Simulation summary

Task: estimate the HSE06-D3(BJ)//r2SCAN+rVV10 result for the etch step (*O)SiF3 + HF(g) + NH3(g) → *OH + NH3(g) + SiF4(g) (HF breaking the last Si-O back bond, with NH3 as the proton's relay; once the site has reacted with 2 HF) on α-cristobalite SiO$_2$(101) with a surface NH$_2$ density of 4.9 nm⁻² (lateral cell size: 1.63 nm²) (remark: r2SCAN+rVV10 missed its lab check on barriers; the surface is metastable, as it has a lower form).
Answer: activation barrier (from an intermediate) 0.71 eV, transition-state energy (relative to the separated reactants) -0.72 eV and reverse barrier (from an intermediate) 0.69 eV

Q: What does r²SCAN give for the substitutional Co-Mn pair (both on Cu sites) in copper (space group Fm$\bar{3}$m) (108-site supercell, 3.57 Å apart on lattice sites 3.57 Å apart, 4 shared host neighbours, parallel moments)?
A: The change in the relaxation volume on pairing is -0.1 Å³, the largest displacement of a host atom is 0.03 Å, the Bader charge of Co is 0.20 e, the shortest Co-Cu distance is 2.53 Å, the displacement of Co off the lattice site is 0.00 Å and the Bader charge of Mn is 0.72 e.

Task: estimate the TASK on r2SCAN+rVV10 geometries result for the Mo(110)/w-Al$_{0.67}$Sc$_{0.33}$N(0001)/Mo(110) capacitor in short circuit (8 cation planes thick, ordered alloy with zigzag chains of the rarer cation, at +2% biaxial strain, bcc Mo strained to fit the film, abrupt single-domain model) (remark: the same calculation in HSE06 missed its lab check; the electrode is strained by up to 5.7%).
Answer: electron barrier (interface that the polarization points away from) 1.08 eV, electron barrier (interface that the polarization points toward) 1.36 eV, hole barrier (interface that the polarization points away from) 2.38 eV and hole barrier (interface that the polarization points toward) 2.10 eV

Q: What does RPBE//rev-vdW-DF2 give for the reaction Si3H8* → SiH3SiH2* + SiH3* on Si-terminated C54-TiSi2(111) precovered with 5.9 I per nm² (1.36 nm² cell) (remark: it may split as it lands; the layer has a lower arrangement that the search missed; the layer rearranges into a higher form than its reference, and a lower one may exist; the reactant is unbound in this method, so this means little)?
A: The activation barrier from the adsorbed reactant is 1.97 eV.

Q: What does r²SCAN give for vanadium aluminum carbide (space group P6$_3$/mmc) (MAX structure, stretched along [10$\bar{1}$0] with every other stress component held at zero)?
A: The strain energy (at 1% tensile strain) is 1.1 meV/atom, the strain energy (at 2.5% tensile strain) is 6.9 meV/atom, the strain energy (at 5% tensile strain) is 26.4 meV/atom, the strain energy (at 7.5% tensile strain) is 56.4 meV/atom, the strain energy (at 10% tensile strain) is 94.6 meV/atom and the strain energy (at 12.5% tensile strain) is 138.5 meV/atom.

Q: What does rev-vdW-DF2 give for the band of the O-H stretch of OH bonded to two Zr (one mode per cell) at the reacting site after the step O-H* + HfCl4 → O-HfCl3* + HCl on hydroxylated monoclinic ZrO2(001), with 7.5 bridging OH per nm² (1.1 nm² cell) (remark: not checked against measurements; the product may have lower forms)?
A: The infrared intensity (per cell, field normal to the surface) is 22 km/mol.

Q: What does transition-state theory with Eckart tunneling on PW6B95-D3(BJ)//ωB97X-D3(BJ) give for the gas-phase abstraction Rh(EtCp)(cod) + OH → Rh(cyclo[C(CH2CH2)CHCHCHCH])(cod) + H2O (cod: 1,5-cyclooctadiene) (remark: not checked against measurements)?
A: The log10 of the rate constant in cm³ molecule⁻¹ s⁻¹ (100 °C, high-pressure limit) is -11.8, the log10 of the rate constant in cm³ molecule⁻¹ s⁻¹ (200 °C, high-pressure limit) is -11.9, the log10 of the rate constant in cm³ molecule⁻¹ s⁻¹ (300 °C, high-pressure limit) is -12.0 and the log10 of the rate constant in cm³ molecule⁻¹ s⁻¹ (400 °C, high-pressure limit) is -12.0.

Q: What does LAK on r2SCAN geometries give for rutile GeO2 (P42/mnm) with F on 1.04% of the O sites (7.5×10²⁰ cm⁻³) (periodic array of neutral dopants, at the undoped r2SCAN lattice, no spin-orbit coupling) (remark: not checked against measurements)?
A: The Fermi level above the conduction band edge (undoped host with as many electrons in jellium) is 0.874 eV.

Q: What does LAK on r2SCAN geometries give for a Ga atom (bonded to 4 O at 1.86 to 1.89 Å) in amorphous In-Ga oxide (In:Ga = 2:1) (defect-free, quenched sample 7) (remark: such values missed their lab check; a learned potential made the glass)?
A: The quadrupole coupling C_Q of ⁷¹Ga is -15.5 MHz.

Q: What does r²SCAN give for heavily doped ZnSe (F-43m) with 1.56% substitution of Zn by Li ([Li] = 3.4×10²⁰ cm⁻³) (periodic dopants in charge state q = 0, undoped lattice parameters from r2SCAN, w/o SOC) (remark: not checked against measurements)?
A: The Fermi level below the valence band edge (undoped host with as many holes in rigid bands) is 0.091 eV and the density of states at the Fermi level (undoped host with as many holes in rigid bands) is 5.7e+21 per eV per cm³.

Task: estimate the optB88-vdW on rev-vdW-DF2 geometries result for an ordered monolayer of the thiol C2H6S (R-SH → RS* + ½ H2, R = ethyl) on (111) face of bare platinum (grafting density 3.75 molecules/nm², 1 per simulation cell) (remark: this kind of calculation missed its lab check; such changes were mostly too negative; noisy by about 0.05 eV).
Answer: change in work function on coating -2.07 eV

Q: What does rev-vdW-DF2 give for a parallel bilayer of Bi2Te3 in AbCaB CaBcA stacking (anion positions in capital letters, lowest atomic plane first) (remark: not checked against measurements)?
A: The interlayer shear mode of rigid layers is 14.9 cm-1 and the interlayer breathing mode of rigid layers is 18.4 cm-1.

Q: What does optB88-vdW//rev-vdW-DF2 give for the splitting of Co(CH$_2$CHCH$_2$)(CO)$_3$* into Co(CO)$_3$* and CH$_2$CHCH$_2$* on the silicon-terminated (111) face of CoSi$_2$ already carrying 6.1 adsorbed cobalt atoms per square nanometer (periodic surface cell of 1.49 square nanometres) (remark: the same calculation in rev-vdW-DF2 missed its lab check on clean surfaces' barriers; a bond is so stretched that an adsorbate may be little more than its pieces; the barrier may be far too high, as the path may not begin at the reactant's lowest pose; a lower path, on which other bonds change too, may exist; only an estimate, as no saddle converged)?
A: The activation barrier from the adsorbed reactant is 1.06 eV.

Q: What does GGA-PBEsol give for the band of the symmetric Si-N stretch of NH bonded to two Si (mixed with the motion of the slab's own bonds; one mode per cell) at the reacting site after the step N-H* + SiCl4 → N-SiCl3* + HCl on (0001) surface of β-Si$_3$N$_4$ bearing 6.0 NH$_2$ and 6.0 NH per square nanometer (slab model with a cell area of 1.5 nm²) (remark: the product may have lower forms)?
A: The mean length of the stretching bonds is 1.732 Å.

Q: What does DD-r2SCAN give for the vacancy–P complex (V$_\text{Ge}$–P$_\text{Ge}$) in zinc-blende SiGe (ordered alloy, total magnetic moment 1 μB for q = 0 and 0 μB for q = -1) (remark: the same atoms are lower as another defect; it has rearranged away from the named sites)?
A: The transition level above valence band (0/-1) is 0.53 eV and the transition level below conduction band (0/-1) is 0.57 eV.

Q: What does optB88-vdW//rev-vdW-DF2 give for *CHCCHCHC → *CCHCHC + *CH on the Al-terminated (10$\bar{1}$1) facet of Ni$_2$Al$_3$ (remark: not checked against measurements)?
A: The reaction energy (each species adsorbed separately) is -0.58 eV.